DFT results

compound, symmetry, case, functional, remark, result
a-In–Ga–Zn–O with cation ratio In:Ga:Zn = 1:3:6, -, "In atom (neighbours O at 2.07, 2.07, 2.12, 2.13 and 2.20 Å; nearest metal Zn at 3.18 Å; 5.12 Å from the defect) at an O vacancy (charge +1; the missing O was bonded to 2 Ga and 1 Zn; nearest metals Ga at 1.1 Å, Ga at 2.1 Å, Zn at 2.4 Å, Zn at 3.1 Å and Zn at 3.6 Å)", r2SCAN, not checked against measurements; a learned potential made the glass; this method's Ga and In couplings were 30 to 70% too small in two measured radicals; the isotropic part lacks core polarization; this form is never the stable one in HSE06, isotropic ¹¹⁵In hyperfine coupling 31.1 MHz; principal ¹¹⁵In hyperfine value (smallest in size) 29.0 MHz; principal ¹¹⁵In hyperfine value (middle in size) 29.8 MHz; principal ¹¹⁵In hyperfine value (largest in size) 34.5 MHz
clean (0001) facet of α-Al₂O₃, -, "ligand transfer O* + CF4 → O-CF3* + F*, which hands F to a top Al atom (originally bonded to 3 O), A = 1.37 nm² per surface cell", transition-state theory on RPBE//r²SCAN+rVV10, not checked against measurements, "log10 of the rate of crossing the barrier in s⁻¹ (from the gas at 1 Torr, per free site, 150 °C) -20.8; log10 of the rate of crossing the barrier in s⁻¹ (from the gas at 1 Torr, per free site, 250 °C) -16.4; log10 of the rate of crossing the barrier in s⁻¹ (from the gas at 1 Torr, per free site, 350 °C) -13.4"
bare Co(0001) surface, -, "ordered monolayer of the sulfonic acid C18H38O3S (R-SO3H → RSO3* + ½ H2, R = octadecyl), 3.17 molecules per square nanometre, with 1 in the computational cell", rev-vdW-DF2, this kind of calculation missed its lab check, "monolayer thickness (from the uncoated surface's top atom to the molecules', not counting H) 15.9 Å"
Mo (molybdenum), Im3̄m, Te replacing Mo at the coherent twin interface with (112) twin plane, r2SCAN, not checked against measurements, "segregation energy (on the site nearest the fault plane, negative if bound) -0.368 eV; segregation energy (on the lowest site near the fault, negative if bound) -0.397 eV"
HCHO adsorbed on Ru(10-11), -, -, RPBE//rev-vdW-DF2, the same calculation in rev-vdW-DF2 missed its lab check on binding energies, harmonic free energy of adsorption at 10 Pa (200 °C) 0.23 eV; harmonic free energy of adsorption at 10 Pa (300 °C) 0.50 eV; harmonic free energy of adsorption at 10 Pa (400 °C) 0.76 eV
In-Ga-O in the amorphous phase (In:Ga at. ratio 2:1), -, "O atom (of a hydroxyl; neighbours Ga at 1.94 Å (which has 5 O), In at 2.33 Å (6 O), In at 2.62 Å (4 O); H at 1.012 Å; 1.01 Å from the defect) at interstitial H (charge -1; as a hydroxyl; nearest metals Ga at 2.4 Å, In at 2.5 Å, Ga at 2.6 Å, In at 2.6 Å and In at 2.7 Å)", r²SCAN ΔSCF, "a learned potential made the glass; metals trap two of the electrons, and in HSE06 such forms are almost never as stable as charge +1; without the cell's charged background, about 0.2 eV higher per unit of positive charge", core-level O 1s binding-energy shift (relative to its element's mean in the defect-free film) 0.48 eV
gaseous MoCl(NCMe), -, name: (acetonitrile)chloromolybdenum, binary-encounter-Bethe (BEB) theory on Hartree-Fock orbitals with an ωB97M-V threshold, not checked against measurements; Hartree-Fock's electronic state may differ from DFT's; a ground state's spin is unsure, peak total electron-impact ionization cross section 15.5 Å²; electron energy at the peak of the ionization cross section 69 eV
gas-phase reaction WF5I → WF5 + I, -, -, a collision-limit estimate on CCSD(T)//PBE0-D3(BJ), not checked against measurements, log10 of an upper bound on the high-pressure rate constant in s⁻¹ (200 °C) -0.7; log10 of an upper bound on the high-pressure rate constant in s⁻¹ (300 °C) 2.5; log10 of an upper bound on the high-pressure rate constant in s⁻¹ (400 °C) 4.7
boundary of a (213̄1) twin in WC (structure type WC), -, -, RPBE, not checked against measurements, grain boundary energy 3.395 J/m²
"amorphous WO₃, OH coverage 4.1 nm⁻² (native WOx model)", -, "reaction O-H* + Ru(acac)2(CO)2 → O-Ru(acac)(CO)2* + Hacac (Ru(acac)2(CO)2 = bis(acetylacetonato)dicarbonylruthenium), 1.46 nm² supercell, gas pressure 10 Pa", transition-state theory on optB88-vdW//r²SCAN+rVV10, r2SCAN+rVV10 missed its lab check on sticking probabilities; a higher saddle may lie on the way; one patch of a glass that a learned potential made; the saddle covers only part of the step, Arrhenius activation energy of the reaction from the adsorbed state (250 °C) 0.99 eV; log10 of the rate constant of the reaction from the adsorbed state in s⁻¹ (250 °C) 3.8; log10 of the reverse rate constant in s⁻¹ (250 °C) 7.3; log10 of the reaction probability per collision (250 °C) -3.0
amorphous In-Ga-Zn oxide (In:Ga:Zn = 1:1:2), -, "Zn atom (bonded to 4 O; 3.39 Å from the defect) at interstitial H (charge -1; as H on metal; nearest metals Zn at 1.7 Å, In at 2.0 Å, Zn at 2.5 Å, Ga at 3.1 Å and Zn at 3.1 Å)", r2SCAN, such values missed their lab check; a learned potential made the glass; usually not the lowest form at this charge, quadrupole coupling C_Q of ⁶⁷Zn 29.7 MHz; field-gradient asymmetry η 0.33
CH₃NC* + O* -> CH₂NC* + OH* on W (110), -, -, r²SCAN+rVV10//rev-vdW-DF2, the same calculation in rev-vdW-DF2 missed its lab check, activation barrier from the separately adsorbed reactants 1.95 eV